First-principles data

Compound; Space group; Case; Theory; Remark; Maximum zone-center phonon frequency (no LO-TO splitting) [cm⁻¹]
PdRuNb; P6_3/mmc, no. 194; -; GGA-PBEsol; without LO-TO splitting; 245
LuAuSSe; R-3m; on the lattice of LuAgSSe; r²SCAN; without LO-TO splitting; 295
Ga6InAs5Sb2; Imm2, no. 44; under biaxial strain of +2% in the (001) plane, other dimensions fixed; PET-OMAD-S (machine-learned potential); without LO-TO splitting; 243
In3BN4; P-43m, no. 215; -; GGA-PBEsol; without LO-TO splitting; 685
TiGe2O6; P-31m; -; DFT-LDA; without LO-TO splitting; 772
Sc3In2YN6; P-3m1; -; GGA-PBEsol; without LO-TO splitting; 613
NbCo2Ni; P4/mmm; -; GGA-PBEsol; without LO-TO splitting; 269
In3S2; R-3m; on the lattice of Sc3S2; PET-OMat-S (machine-learned potential); without LO-TO splitting; 241